Calculated properties

| compound | symmetry | case | method | remark | Bader charge of the Na atom (defect charge +1) [e] |
|---|---|---|---|---|---|
| Al2SbAs | P-4m2 | Na on Al's site, an ordered alloy | r2SCAN+rVV10 | this charge state isn't settled | 0.81 |